r2SCAN gives Sc3CoAu (Fmmm, No. 69) a modulus of the Co atomic spin moment with SO coupling of 0.55 μB. r2SCAN gives CoIrGa2 (Fm-3m, No. 225) a modulus of the Co atomic spin moment with SO coupling of 1.22 μB. r2SCAN+U+rVV10 predicts that MnIF (P2_1/c, No. 14) has a modulus of the Mn atomic spin moment with SO coupling of 4.22 μB. r2SCAN+rVV10 gives KCmGeS4 (P2_1, No. 4) a magnitude of the Cm spin magnetic moment with spin-orbit coupling of 6.56 μB. r2SCAN+rVV10 predicts that K3Sc2PaSe6 (C2/m, No. 12) has a modulus of the Sc atomic spin moment with SO coupling of 0.17 μB and a modulus of the Pa atomic spin moment with SO coupling of 0.99 μB. r2SCAN+rVV10 gives RbYPuBr6 (P-31c, No. 163) a modulus of the Pu atomic spin moment with SO coupling of 5.28 μB and a total m_s (with SOC) of 5.86 μB per formula unit. r2SCAN predicts that WFeB2 (Pnma, No. 62) has a modulus of the Fe atomic spin moment with SO coupling of 1.84 μB. r2SCAN+rVV10 gives LiNpI6 (P-31m, No. 162) a modulus of the Np atomic spin moment with SO coupling of 2.61 μB. r2SCAN+U+rVV10 gives RbPbVBr6 (C2, No. 5) a modulus of the V atomic spin moment with SO coupling of 1.86 μB and a total m_s (with SOC) of 2.00 μB per formula unit. r2SCAN+U+rVV10 gives CuFeI4 (I-4, No. 82) a modulus of the Fe atomic spin moment with SO coupling of 3.75 μB. r2SCAN+rVV10 predicts that Cs2HgPuCl6 (Pmmn, No. 59) has a modulus of the Pu atomic spin moment with SO coupling of 3.73 μB. r2SCAN gives Fe3Pt (Fm-3m, No. 225) a modulus of the Pt atomic spin moment with SO coupling of 0.61 μB and a total m_s (with SOC) of 9.39 μB per formula unit. r2SCAN+rVV10 gives KNiPuSe3 (P2_1/m, No. 11) a modulus of the Ni atomic spin moment with SO coupling of 1.12 μB, a modulus of the Pu atomic spin moment with SO coupling of 4.29 μB and a modulus of the Se atomic spin moment with SO coupling of 0.13 μB. r2SCAN predicts that VCoRhPt (Pmmm, No. 47) has a modulus of the V atomic spin moment with SO coupling of 1.40 μB, a modulus of the Co atomic spin moment with SO coupling of 1.89 μB, a modulus of the Rh atomic spin moment with SO coupling of 0.44 μB and a total m_s (with SOC) of 0.77 μB per formula unit. r2SCAN+rVV10 gives LiAcPuTe3 (P2_1/m, No. 11) a modulus of the Pu atomic spin moment with SO coupling of 5.15 μB. r2SCAN+rVV10 gives CoSc6I10 (P-1, No. 2) a modulus of the Co atomic spin moment with SO coupling of 0.33 μB and a total m_s (with SOC) of 1.00 μB per formula unit. r2SCAN+U gives FeHf2F11 (Ibam) a modulus of the Fe atomic spin moment with SO coupling of 4.08 μB. r2SCAN+U gives RbPb2MoF8 (P2/m) a modulus of the Mo atomic spin moment with SO coupling of 1.77 μB. r2SCAN+rVV10 gives Rb2SrPaS4 (P2/m, No. 10) a modulus of the Pa atomic spin moment with SO coupling of 0.85 μB and a total m_s (with SOC) of 0.93 μB per formula unit. r2SCAN+U gives Cs2USBr5 (I4mm, No. 107) a modulus of the U atomic spin moment with SO coupling of 1.09 μB. r2SCAN gives ThAs (Pm-3m, No. 221) a modulus of the Th atomic spin moment with SO coupling of 0.24 μB and a total m_s (with SOC) of 0.50 μB per formula unit. r2SCAN gives Ba2ReF8 (C2/m) a modulus of the Re atomic spin moment with SO coupling of 1.42 μB. r2SCAN+U predicts that InUF6 (Fm-3m, No. 225) has a modulus of the U atomic spin moment with SO coupling of 0.83 μB. r2SCAN predicts that Sr2Pb2EuCu3O8 (P4/mmm) has a modulus of the Eu atomic spin moment with SO coupling of 6.02 μB.